Simulation summary

Gd on Al's site in InAlP2 (P-4m2) (with the pure elements as reservoirs) was studied in r2SCAN with HSE06 band edges (remark: not converged with the cell's size; the guest's 4f shell is frozen; not checked against measurements), where its formation energy with Fermi level in mid gap equals -0.37 eV and its most stable charge with Fermi level in mid gap equals 0.00 e.
Within HSE06-D3(BJ)//r2SCAN+rVV10, the etch step (*Ge)3GeH + N2O(g) → (*Ge)2GeH-O-*Ge + N2(g) (N2O inserting O into the Ge-Ge back bond) on Ge(111), with one H on each top Ge atom (1.25 nm² cell) (remark: its k-points omit Γ, so the gap may be too wide) is found to have a calculated gap of the thin slab with its surface states (before the step) of 1.82 eV, a highest occupied level of the slab (before the step, relative to vacuum) of -4.86 eV, a lowest unoccupied level of the slab (before the step, relative to vacuum) of -3.04 eV, a calculated gap of the thin slab with its surface states (at the transition state) of 0.86 eV, a calculated gap of the thin slab with its surface states (after the step, with any gaseous product gone) of 1.92 eV and a highest occupied level of the slab (after the step, with any gaseous product gone, relative to vacuum) of -5.06 eV.
Within r²SCAN, one oxygen atom introduced into the amorphous Ni55W45 structure (mean over cells, equilibrium with ideal triplet O2 gas at half occupancy of the most stable site) (remark: not checked against measurements; the glass itself settled at a site, which makes this unsure; a cell of the glass isn't fully settled; a most stable site has a host atom moved to another place, and a lower one may have been missed; a learned potential made the glass) is found to have a log10 of the gas pressure in bar (25 °C) of -70.9, a log10 of the gas pressure in bar (100 °C) of -54.8 and a log10 of the gas pressure in bar (400 °C) of -26.3.
Cl off-centre on a vacant Al site in CuAl2 (I4/mcm) (θ phase structure, 96-site supercell) was studied in r²SCAN (remark: the lone Cl has another site of nearly the same energy), where its Bader charge of Cl equals -1.04 e, its shortest Cl-Al distance equals 2.39 Å, its displacement of Cl off the lattice site equals 1.30 Å, its coordination number of Cl equals 3, its relaxation volume equals 14.5 Å³ and its lowest principal value of the elastic dipole tensor equals 6.7 eV.
a regular Si-Si bond with added NH near the interface of SiO2 on Si(001) (0.2 Å into the amorphous SiO2 from interface 2) was studied in HISS (remark: one site in one model; one charge is only metastable; a lower structure may be missing; the same calculation in HSE06 missed its lab check), where its transition level above valence band of Si (+2/+1) equals -0.05 eV, its transition level above valence band of Si (+2/0) equals -0.57 eV and its transition level above valence band of Si (+1/0) equals -1.09 eV.
Within HSE06 on r2SCAN geometries, an O atom (bonded to 2 Ga; to 3 Ga without the defect; 1.86 Å from the defect) at interstitial H (charge -1; as a hydroxyl; nearest metals Ga at 2.5 Å, Ga at 2.5 Å, Ga at 2.8 Å, Ga at 2.9 Å and Ga at 3.1 Å) in amorphous-phase Ga2O3 (remark: such values missed their lab check; a learned potential made the glass; metals trap two of the electrons; the sign means little, as η is near 1) is found to have a quadrupole coupling C_Q of ¹⁷O of 4.67 MHz.
Mg on Hf's site next to Sc on Hf's site in HfO2 (Pca21) (charge 0, spin 1/2, about C1 symmetry, nucleus: Hf with 7 O at 2.05 to 2.21 Å, 2.16 Å from the atom with the most spin) was studied in DD-PBE0 on HSE06 geometries (remark: a lower, rearranged state exists; the electron may be partly the host's own), where its net spin on the atom (in its Voronoi cell) equals -0.015 electrons.
Within r2SCAN+rVV10, a ferroelectric Pca2_1 Hf0.5Zr0.5O2(001) film sandwiched between O-terminated RuO2(100) electrodes under short-circuit conditions (8 cation planes thick, ordered alloy, rutile RuO2 strained to fit the film, abrupt single-domain model, polarization counted from cubic fluorite, with 1/2 O added for each outermost cation at its top interface, polarized toward the top interface, planes counted from the interface that the polarization points away from) (remark: not checked against measurements) is found to have a density of states at the Fermi level in cation plane 1 of 0.049 per eV per cation, a density of states at the Fermi level in cation plane 2 of 0.0033 per eV per cation, a density of states at the Fermi level in cation plane 3 of 0.00045 per eV per cation, a density of states at the Fermi level in cation plane 4 of 4e-05 per eV per cation, a density of states at the Fermi level in cation plane 5 of 4.8e-05 per eV per cation and a density of states at the Fermi level in cation plane 6 of 0.00044 per eV per cation.
the transition state of the gas-phase oxygen transfer NbCp(CO)3 + N2O → NbOCp(CO)3 + N2 (singlet path) was studied in ωB97X-D3(BJ), where its N-O distance (breaking bond) equals 1.67 Å, its N-O Mayer bond order (breaking bond) equals 0.61, its Nb-O distance (forming bond) equals 2.00 Å and its Nb-O Mayer bond order (forming bond) equals 1.08.
Within r2SCAN+rVV10, a C atom (bonded to 2 H, C and Si) of intact adsorbed Si(nPr)(OMe)3 on bare TiN(100) (coverage 0.56 per nm²) is found to have a bond length C-H of 1.09 Å, a bond length C-C of 1.54 Å, a bond length C-Si of 1.90 Å and a height above the adsorbate-free surface's top heavy atom of 3.5 Å.
4H-SiC(11-20), clean before adsorbing 1.9 Cl nm⁻² (in-plane supercell area: 1.07 nm2) was studied in r2SCAN+rVV10 (remark: from a provisional projection), where its mean Cl-Si ICOHP (added Cl bonded to 1 Si) equals -7.51 eV and its mean Cl-Si bond order ICOBI (added Cl bonded to 1 Si) equals 0.87.
Within r²SCAN, Sn-substituted GaSb (F-43m, 3.12% Sn occupancy on the Ga site, 5.5×10²⁰ cm⁻³) (non-SOC calculation, ordered array of charge-neutral dopants, undoped r2SCAN+rVV10 cell parameters) (remark: the same calculation in HSE06 missed its lab check; the sampled k-points may miss some valleys) is found to have a rise of the absorption edge (undoped host with as many electrons in jellium) of 0.587 eV, an optical effective mass (undoped host with as many electrons in jellium) of 0.170 m_e and a unscreened plasma energy (undoped host with as many electrons in jellium) of 2.11 eV.
Within r²SCAN, a Ga atom (bonded to 5 O; to 4 O without the defect; 2.63 Å from the defect) at interstitial H (charge -1; as a hydroxyl; nearest metals Zn at 2.4 Å, Zn at 2.4 Å, Zn at 2.5 Å, Ga at 2.6 Å and Zn at 2.8 Å) in amorphous GaZnO_x (Ga/Zn = 1/5) (remark: such values missed their lab check; a learned potential made the glass; metals trap two of the electrons, and in HSE06 such forms are almost never as stable as charge +1; the sign means little, as η is near 1) is found to have a quadrupole coupling C_Q of ⁷¹Ga of -14.5 MHz and a field-gradient asymmetry η of 0.98.
the decomposition of SiH2I2* to SiHI2* + H* over silicon-terminated CoSi2(111) with preadsorbed cobalt (5.4 atoms/nm²) (periodic surface cell of 1.12 square nanometres) was studied in optB88-vdW//rev-vdW-DF2 (remark: the same calculation in rev-vdW-DF2 missed its lab check on clean surfaces' barriers; an adsorbed state may be short-lived; it may split as it lands; no saddle was found on the path), where its energy of the proposed path's top above the adsorbed reactant equals 0.07 eV.
The Al-Ti pair (Al on Mo's site and Ti on Mo's site) in Mo (Im-3m) (108-site supercell, 4.47 Å apart, on lattice sites 4.46 Å apart, sharing 2 host neighbours) was studied in r²SCAN, where its change in the relaxation volume on pairing equals 0.0 Å³, its largest displacement of a host atom equals 0.04 Å, its Bader charge of Al equals 1.04 e, its shortest Al-Mo distance equals 2.76 Å, its displacement of Al off the lattice site equals 0.00 Å and its Bader charge of Ti equals 1.21 e.
the transition state in the aqueous cleavage of the Sc-O bond of Sc(OH)2(H2O)-OSi(OH)3 (a cluster model of a silicate of Sc) by water (3 further explicit waters, in pure water, hydrolysis; at this point: Sc-O breaks) was studied in B3LYP-D4/C-PCM, where its Sc-O distance (bond to the leaving group) equals 3.061 Å and its magnitude of the imaginary frequency equals 64 cm-1.
Within PBEsol ΔSCF on r2SCAN+rVV10 geometries, an F atom (in C4F5; bonded to C; F-C 1.39 Å; one of 3 alike) of reacted hexafluorobutadiene (split into F (on Ru) and C4F5 (on O and Ru)) on (0001) face of ruthenium with 25% of its hcp hollows filled by oxygen in a 2×2 superstructure (coverage = 0.99/nm2) (remark: not checked against measurements; other products may be lower) is found to have a core-level F 1s binding-energy shift (relative to F bonded to C in gaseous C4F6, a weighted mean over 6 such atoms, after adding the adsorbate-free surface's work function) of -3.45 eV.
Within LAK with a full core hole on r2SCAN geometries, an O atom (neighbours Ga at 1.82 Å (which has 4 O), Zn at 2.00 Å (4 O), In at 2.16 Å (5 O), In at 2.40 Å (6 O)) in amorphous In-Ga-Zn-O (In:Ga:Zn = 2:1:2) (pristine, quenched model 7, 1 eV broadening, energies calibrated against the measured ZnO peak) (remark: such values missed their lab check; a learned potential made the glass) is found to have an onset of the O K-edge absorption (where the cross-section reaches 0.25 Mb) of 532.02 eV, a centroid of the O K-edge absorption (over 528 to 548 eV) of 538.52 eV, a peak energy of the O K-edge absorption (1st of 3 peaks) of 533.6 eV, a peak energy of the O K-edge absorption (2nd of 3 peaks) of 535.5 eV and a peak energy of the O K-edge absorption (3rd of 3 peaks) of 538.8 eV.
Within HSE, the Y-H pair (Y_Zr–H_i) in zirconium(IV) silicate (#141) (minimum-energy configuration at every charge state) (remark: the pair may not be bound; not checked against measurements) is found to have a transition level above valence band (0/-2) of 5.10 eV, a pressure coefficient of the transition level's height above the valence band (0/-2) of 6 meV/GPa and a pressure coefficient of the transition level's depth below the conduction band (0/-2) of 22 meV/GPa.
HI* on Rh(111) at an acac precoverage of 1.9 nm⁻² (1.57 nm² cell, acac: acetylacetonate) was studied in rev-vdW-DF2 (remark: this method missed its lab check on clean surfaces; an adsorbed state may be short-lived; the clean surface's cell may differ in width), where its change in adsorption energy from the clean surface (positive if weaker) equals 0.08 eV.
an extra K atom in amorphous TiN (relaxed from the largest voids, mean over sites) was studied in RPBE on r2SCAN geometries (remark: the same calculation in r2SCAN missed its lab check; a learned potential made the glass; the glass settled further at some sites; single hops understate the barrier to diffusion), where its barrier of the easiest single hop equals 2.22 eV.
Within RPBE//r2SCAN+rVV10, the etch step *GaF + *N + HF(g) + HF(g) → *GaF-F + *N-H + HF(g) (HF splitting its H-F bond over GaF and N, with a second HF as the proton's relay) on GaN(10-10) with each surface Ga terminated by one F and each surface N by one H (lateral cell size: 0.99 nm²) (remark: not checked against measurements; a higher saddle may lie on the way; a lower path may exist; the molecule first splits at other atoms; the saddle covers only a later part of the step) is found to have an activation barrier (from the adsorbed state) of 2.21 eV and a transition-state energy (relative to the separated reactants) of 1.92 eV.
the reaction CH3CH2CH2* → CH3CHCH2* + H* on Al/Cu-terminated η2-CuAl(001) (axes b < c < a) was studied in harmonic transition-state theory on optB88-vdW//rev-vdW-DF2 (remark: the same calculation in rev-vdW-DF2 missed its lab check on barriers), where its log10 of the forward rate constant in s⁻¹ (200 °C) equals 2.4, its log10 of the forward rate constant in s⁻¹ (300 °C) equals 4.2, its log10 of the forward rate constant in s⁻¹ (400 °C) equals 5.6 and its log10 of the backward rate constant in s⁻¹ (300 °C, per site at unit coverages) equals 4.5.
The Al-N pair (Al_Sn–N_O) in rutile tin(IV) oxide (charge state -1, total spin 1/2, approximate point group C2v) was studied in r2SCAN on HSE06 geometries, where its net spin on all the Al atoms equals -0.01 electrons, its net spin on all the N atoms equals 0.92 electrons, its net spin on all the O atoms equals 0.10 electrons and its net spin on all the Sn atoms equals -0.01 electrons.
The reaction BH3 → BH2* + H* (dissociative adsorption) on clean (111) surface of Pt (1.07 nm² simulation cell) was studied in RPBE//r2SCAN+rVV10 (remark: not checked against measurements; its electronic state is in doubt), where its adsorption energy before reaction (negative if bound) equals -1.56 eV.
An N atom (in C7H19N2Sn; bonded to 2 C and Sn, and to Zn of the surface; one of 2 alike) of the adsorbed product of the step O-H* + Sn(iPr)(NMe2)3 → O-Sn(iPr)(NMe2)2* + HNMe2 on hydroxyl-covered wurtzite-type ZnO(0001) bearing 5.6 bridge-bonded OH groups per square nanometer (coverage = 0.92/nm2) was studied in HSE06 ΔSCF on r2SCAN+rVV10 geometries (remark: not checked against measurements; the slab has an unscreened polarization field; the product may have lower forms), where its core-level N 1s binding-energy shift (relative to N bonded to 2 C and Sn in gaseous Sn(iPr)(NMe2)3) equals -1.74 eV.
Ge diffusing by the vacancy mechanism in molybdenum hemicarbide (#60) (substituting for Mo, with an Mo vacancy partner, cell setting a < c < b) was studied in r²SCAN (remark: this method missed its lab check), where its activation energy of diffusion at a fixed vacancy concentration equals 2.29 eV.
Within HSE06 on r2SCAN geometries, an O atom (bonded to 2 In and 2 Zn; 2.68 Å from the defect) at an O vacancy holding two H (charge +2; as one H on metal and a hydroxyl; the missing O was bonded to 3 In; nearest metals In at 2.0 Å, In at 2.1 Å, In at 2.3 Å, Zn at 3.4 Å and In at 3.6 Å) in amorphous In-Zn oxide (In:Zn = 5:1) (remark: such values missed their lab check; a learned potential made the glass; the sign means little, as η is near 1) is found to have a quadrupole coupling C_Q of ¹⁷O of 0.98 MHz.
A Ga atom (bonded to 5 O; 3.77 Å from the defect) at an O vacancy holding one H (charge -1; as H on metal; the missing O was bonded to 3 In and 1 Ga; nearest metals Ga at 1.8 Å, In at 2.2 Å, In at 2.4 Å, In at 2.7 Å and Ga at 2.8 Å) in amorphous In-Ga oxide (In:Ga = 1:2) was studied in HSE06 on r2SCAN geometries (remark: such values missed their lab check; a learned potential made the glass; metals trap two of the electrons, and in HSE06 such forms are almost never as stable as charge +1; includes a lasting rearrangement of the glass), where its quadrupole coupling C_Q of ⁷¹Ga equals -10.1 MHz.
the gas-phase dissociative electron attachment e⁻ + Se(tBu)2 → Se(tBu) + tBu⁻ was studied in r2SCAN-D4//ωB97X-D3(BJ) (remark: not checked against measurements), where its thermochemical threshold energy at 0 K equals 2.33 eV.
Within r2SCAN+rVV10, the reaction Y* + 3 F* + 3 Si(CH3)3(OCH3)(g) → Y vacancy + Y(OCH3)3(g) + 3 SiF(CH3)3(g) at a top Y atom (originally bonded to 3 O and 3 F) on bixbyite-structure Y2O3(111) fluorinated to 3.1 F per nm² (in-plane supercell area: 1.94 nm2) (remark: this method missed its lab check on which materials etch) is found to have an overall reaction energy per atom removed of 8.87 eV.
F at the Σ11 (332) symmetric tilt boundary about [1-10] in fcc Cu (Cu-site substitution, solute areal density 3.34 nm⁻²) was studied in PBEsol + Landauer transport (remark: the same calculation in r2SCAN missed its lab check on pure metals' clean boundaries; the solute changed the boundary's structure; may not be converged), where its specific resistance added to the clean boundary's equals 0.309 fΩ m², its specific resistance equals 0.491 fΩ m², its mean electron reflection probability equals 35.5 % and its Landauer conductance per area equals 0.7240 ×10¹⁵ S/m².